DFT results

Crystal & Case & Theory & Kinetic energy of Zn along the surface normal at t = 125.52 fs [eV] & Kinetic energy of Zn along the surface normal at t = 180.72 fs [eV] \\
\hline
bare zinc-blende ZnS(110) & recoil ejection of Zn from the surface, T = 0 K, cell area A = 1.22 nm², E$_{recoil}$ = 7.413 eV, outward and ⊥ surface, Zn bound to 3 substrate S atoms, height −0.56 Å relative to the topmost atom, single trajectory & r2SCAN molecular dynamics & 0.40 & 0.24 \\